{"formula": "ZnSiO3", "sg": "C2/m", "case": "+3% uniaxial strain along [010], other dimensions held", "xc": "MACE-MPA-0 (machine-learned potential)", "energy difference ΔE with respect to the unstrained lattice [meV per atom]": 8.154, "axial stress under uniaxial loading (tensile positive) [GPa]": 8.405}
{"formula": "HfNbAlC", "sg": "P-3m1", "case": "P-3m1 order with 0% unlike pairs", "xc": "PBE", "lattice parameter a [Å]": 3.197, "cell parameter along the c axis [Å]": 14.15, "theoretical density [g/cm³]": 8.229, "avg. NN distance rNN [Å]": 2.391}
{"formula": "tetragonal BST50 (BaSrTi2O6)", "sg": "#123", "case": "+1.5% biaxial strain in (001), no Poisson relaxation", "xc": "LDA", "remark": "doubtful", "harmonic mean of the directional hole effective masses [m₀]": 1.101}
{"formula": "orthorhombic NbW2ReS8", "sg": "#25", "case": "-2.4% biaxial strain in (010), no Poisson relaxation", "xc": "rev-vdW-DF2", "DOS within ~0.4 eV of EF [states/eV per atom]": 0.389, "half-trace of the in-plane stress tensor (compression negative) [GPa]": -5.495}